Computed values

formula	symmetry	case	functional	remark	substitution energy E_sub [eV]
NbMoSn2S8	Pmm2, no. 25	Ti substitutional on Sn (Ti_Sn) (site 2 of 2), 1 of 4 replaced	HSE06	doubtful: it includes the strain energy of another functional's geometry	-3.64
ZrRuP	P31m	As substituting for P (next to 3 Ru and 6 Zr), 1 in 9	PET-OMat-S (machine-learned potential)	-	0.86
kesterite Cu2ZnSnSe4	I-4, no. 82	Lu substitutional on Sn (Lu_Sn), 1 of 4 replaced	r²SCAN	-	-2.78
Sr5MgZn2	Fmmm	Ba substituting for Sr (9-fold site), 1 in 20	GGA-PBEsol	-	0.07
Hf2TiNbSi8	C222, no. 21	Ta substitutional on Hf (Ta_Hf), 1 of 8 replaced	r²SCAN	-	0.04
CrRh3	Pm-3m, no. 221	Fe substitutional on Cr (Fe_Cr), 1 of 8 replaced	PET-OMat-S (machine-learned potential)	-	0.37
Sr2Pt4CuAl3	P-4m2	In substituting for Al (4-fold site), 1 in 12	r2SCAN+rVV10+SOC	doubtful: it includes the strain energy of another functional's geometry	0.48
Sc3GaO6	R-3	Cd substituting for Sc, 1 in 12	r²SCAN	-	8.47
SrPb3Ti4O12	Amm2, no. 38	Al substitutional on Pb (Al_Pb) (site 1 of 3), 1 of 6 replaced	r2SCAN+rVV10	doubtful: it relaxed to a cell whose proportions differ from the given one's by over 8%	-1.05
Ag2MnSnS4	I-4	Al substituting for Sn, 1 in 4	SevenNet-l3i5 (machine-learned potential)	-	-1.53
CaAgZnSi2	I-4m2, no. 119	Ni substitutional on Ag (Ni_Ag), 1 of 5 replaced	LDA	doubtful: it includes the strain energy of another functional's geometry	-0.84
Y6AsSe5	C2/m	N substituting for Se (site 2 of 3), 1 in 15	LDA	doubtful: it includes the strain energy of another functional's geometry	0.17